Simulation summary

r²SCAN gives Hf (space group P6/mmm, No. 191) an interband ε2 (0.5 eV) of 83, an interband ε2 (0.75 eV) of 52, an interband ε2 (1 eV) of 33, an interband ε2 (1.25 eV) of 25, an interband ε2 (1.5 eV) of 21 and an interband ε2 (2 eV) of 19.
r²SCAN gives Cs2RbCrH6 (space group Fm-3m) a highest NQR line (H) of 0.036 MHz.